harmonic transition-state theory on optB88-vdW//rev-vdW-DF2 run on reaction Cu(hfac)(cod)* → Cu(hfac)* + cod* on Al-terminated θ-CuAl2(001) precovered with 21.9 Cu per nm², 1.83 nm² cell, cod: 1,5-cyclooctadiene, hfac: hexafluoroacetylacetonate (remark: the same calculation in rev-vdW-DF2 missed its lab check on clean surfaces' barriers; the surface itself rearranges; the layer rearranges into a lower form than its reference; an adsorbed state may be short-lived; it may split as it lands; the barrier may be far too high, as the path may not begin at the reactant's lowest pose; counts from the reactant's rearranged layer; the top may be too high, as its layer is in a higher form than the reactant's; the layer is metastable; only an estimate, as no saddle converged; may be too fast, as any rise to the separated fragments isn't counted) finished: log10 k_f(200 °C) in s⁻¹ = 7.4, log10 k_f(300 °C) in s⁻¹ = 8.3, log10 k_f(400 °C) in s⁻¹ = 8.9
r2SCAN + Landauer transport run on (20-21)[1-210] symmetric tilt grain boundary of hcp Hf (remark: this method missed its lab check) finished: area-specific resistance = 1.79 fΩ m², electron reflection coefficient R (mean) = 47.9 %, Landauer conductance divided by cross-sectional area = 0.2680 ×10¹⁵ S/m²
DFT-HSE06 run on α-Al2O3 (R-3c), interstitial Mn, in the lowest form on its migration path (remark: a rival form or path lies close; not checked against measurements) finished: V_rel (q = +1, E_F = VBM) = 9.4 Å3, V_rel (q = +1, E_F = CBM) = 17.6 Å3
r2SCAN+rVV10//rev-vdW-DF2 run on PH* + * → H* + P* on Al/Ru-terminated RuAl(110), with * a surface site (remark: the same calculation in rev-vdW-DF2 missed its lab check; the slab's lower magnetic state isn't used) finished: forward barrier E_a,fwd, referenced to the adsorbed reactant = 0.30 eV